First-principles data

Compound; Space group; System; Functional; Result
HfZrS2Se2; -; sheet, -2% biaxial strain in its plane; optB86b-vdW; theoretical direct gap Eg,dir 0.486 eV
SnSi4C5; #156; -; PBE+D3(BJ); CBM effective mass 0.35 m0